Simulation summary

Crystal	Symmetry	Functional	Remark	Net magnetic moment [μB/atom]
Ti₂LaLiO₆	Cmcm, no. 63	r2SCAN	-	0.00
tetragonal tungsten silicide	I4/mmm, no. 139	r2SCAN	-	0.00
Ir₃Dy₂Ge₅	Ibam, no. 72	r2SCAN	4f moments left out	0.00
LaPtTl	P-62m	r2SCAN	-	0.00
thorium oxide sulfide (ThOS)	P4/nmm, no. 129	HSE06	-	0.00
MgIBr	P-3m1, no. 164	r²SCAN+rVV10	-	0.00
ZnBi₂F₈	C2/m, no. 12	r2SCAN	-	0.00
Ga₂SeS	P-3m1, no. 164	r²SCAN+D4	-	0.00
ThLaI₆	R3, no. 146	vdW-DF3-opt2	-	0.12
aluminium arsenite (AlAsO₃)	R-3, no. 148	r²SCAN+rVV10	-	0.00
NbHf₂N₃	P-6m2, no. 187	r2SCAN	-	0.00
ThLa₂Ge₂	P4/mbm, no. 127	r2SCAN	-	0.00
Pt₂LuSi₂	I4/mmm, no. 139	r²SCAN+rVV10	-	0.00
AlIr₂Ba₂	C2/c, no. 15	PBE	-	0.00
ErLuCl6	Amm2	r²SCAN+rVV10	4f moments left out	0.00
BaCsSb	Pnma, no. 62	r²SCAN+rVV10	-	0.00
VZnCsO₄	Pna2₁, no. 33	r2SCAN	-	0.00
SnRh₂Si	Pmmn, no. 59	r2SCAN	-	0.00
palladium(II) metaarsenate (PdAs₂O₆)	P-31m, no. 162	r²SCAN+rVV10	-	0.00
AlMgLiF₆	R3, no. 146	r2SCAN	-	0.00
beta-lithium orthophosphate	Pmn2₁, no. 31	r2SCAN	-	0.00
GaInS₃	P-3m1, no. 164	HSE06+D3	-	0.00
BeSrSi	Imma, no. 74	r2SCAN	-	0.08
CaPt3	Pm-3m	r2SCAN	-	0.00
CoRbO₂	R-3m, no. 166	r²SCAN+rVV10	-	0.00
Ag2BaO4	I41/amd	r2SCAN	-	0.00
LuTlTe₂	P-3m1, no. 164	r²SCAN+rVV10	-	0.00
RbBr₂F	P6₃/mmc, no. 194	r2SCAN	-	0.00
PtK₂H₄	P4₂/mnm, no. 136	r2SCAN	-	0.00
AlKPH	P3m1, no. 156	r2SCAN	-	0.00
Na2SO3	P-3	r2SCAN	-	0.00
Y2CuO2Cl3	P3m1	r²SCAN+rVV10	-	0.00